First-principles data

MgCuZn₂Se₄ (space group I-42m, tetragonal), (100) facet, 11.2 Å thick by HSE06 => valence band maximum below the vacuum level 5.82 eV